Within r²SCAN, a neutral vacant Cu site ($\mathrm{Va_{Cu}}$) (9-fold site) in AgCu$_2$Al in #99 (32-atom simulation cell) is found to have a DOS within ~0.4 eV of E$_F$ of 0.264 states/eV per atom.

A Zn substitutional on In ($\mathrm{Zn_{In}}$) in La$_6$In$_2$C in #225 (on 1 of 8 sublattice sites) was studied in GGA-PBEsol, where its DOS within ~0.4 eV of E$_F$ equals 1.024 states/eV per atom.

Within optB88-vdW, TaPt$_4$Zn$_3$ in #123 is found to have a DOS within ~0.4 eV of E$_F$ of 0.341 states/eV per atom.

Within HISS, Hg substituting for Au (next to 4 In and 4 Sb) in Au3In3BiSb2 in P3m1 (1 in 12) is found to have a DOS within ~0.4 eV of E$_F$ of 0.341 states/eV per atom.

A neutral vacant Ir site ($\mathrm{Va_{Ir}}$) (site 3 of 3) in Ti$_4$Ir$_3$ in #2 (28-atom simulation cell) was studied in optB88-vdW, where its DOS within ~0.4 eV of E$_F$ equals 0.866 states/eV per atom.

Within r²SCAN+D3(BJ), neutral H in an interstitial position ($\mathrm{H_{i}}$) in Pt$_2$SSe$_3$ in #156 (24-atom simulation cell) is found to have a DOS within ~0.4 eV of E$_F$ of 0.180 states/eV per atom.

Within HSE06, Zr$_4$NiGa in #124 is found to have a DOS within ~0.4 eV of E$_F$ of 0.898 states/eV per atom.

TiNbO$_4$ in #8 was studied in r²SCAN+rVV10 (remark: doubtful: the average over energy may be far from the value at the Fermi level itself, and can even change the other way), where its DOS within ~0.4 eV of E$_F$ equals 0.477 states/eV per atom.

Within HSE12, a Sc substitutional on Ti ($\mathrm{Sc_{Ti}}$) in Zr$_2$TiGa$_2$ in #12 (on 1 of 7 sublattice sites) is found to have a DOS within ~0.4 eV of E$_F$ of 0.509 states/eV per atom.

Within HSE03, a neutral vacant P site ($\mathrm{Va_{P}}$) in Ba$_4$GeP in #70 (24-atom simulation cell) is found to have a DOS within ~0.4 eV of E$_F$ of 0.586 states/eV per atom.

Neutral N in an interstitial position ($\mathrm{N_{i}}$) in K$_2$HfTaO$_6$ in #225 (40-atom simulation cell) was studied in r²SCAN, where its DOS within ~0.4 eV of E$_F$ equals 0.230 states/eV per atom.

Within GGA-PBEsol, Mn substituting for Ta in C15 TaV2 in Fd-3m (1 in 8) is found to have a DOS within ~0.4 eV of E$_F$ of 1.180 states/eV per atom, a total spin magnetic moment of the cell of 0.008 μ_B and a maximum site-projected spin moment of 1.447 μ_B.